Simulation summary

r²SCANh+SOC run on CaSn2S3 (space group P-3m1) finished: calculated bandgap = 1.00 eV
SevenNet-0 (machine-learned potential) run on Ac2SeH4 (space group R-3m) finished: shear modulus (VRH average) = 22.69 GPa, Young's modulus E in the Hill approximation = 61.95 GPa, c11 = 122.2 GPa, c12 = 61.41 GPa, c13 = 47.13 GPa, c33 = 133.9 GPa
DFT-PBEsol run on W3CrO12 (space group Cm), at 10 GPa finished: atomic volume = 12.9 Å³/atom
DFT-r2SCAN run on Mg2TaN3 (space group C2/m) finished: atomic volume = 10.4 Å³/atom
PET-MAD-S 1.6 (machine-learned potential) run on Ga2Al3P5 (space group R3m), +1.2% uniaxial strain along [11-20] finished: atomic volume = 20.5 Å³/atom
PET-OMat-S (machine-learned potential) run on Fe3PdNi12 (space group P4/mmm) finished: atomic volume = 11.3 Å³/atom
DFT-HSE06 run on Sc2TaC2 (space group C2/c) finished: D(E) averaged from about 0.2 eV below to about 0.2 eV above EF = 0.266 states/eV per atom, shear modulus (VRH average) = 120.1 GPa, Young's modulus E in the Hill approximation = 285.7 GPa, Poisson's ratio (Voigt–Reuss–Hill average) = 0.190, polycrystalline longitudinal elastic wave velocity vl = 6.805 km/s, transverse elastic wave velocity in the polycrystal = 4.210 km/s
DFT-PBEsol run on Nb2Cr3Fe (space group R-3m) finished: atomic volume = 13.2 Å³/atom